DFT results

r²SCAN with HSE06's shift predicts that non-crystalline Ge0.49Te0.32Se0.19 (remark: a learned potential made the glass; this method failed a lab check: Tauc gap, between like materials) has a calculated Tauc optical gap of 0.475 eV. r²SCAN+rVV10 gives glassy HfO2-Al2O3-La2O3-TiO2 (25 mol% TiO2, 16.4 mol% Al2O3 and 15.1 mol% La2O3, balance HfO2) (remark: a learned potential made the glass) an average BEC of Al of 2.92 e, an average BEC of Hf of 4.87 e, an average BEC of La of 4.20 e, an average BEC of O of -2.34 e and an average BEC of Ti of 4.38 e.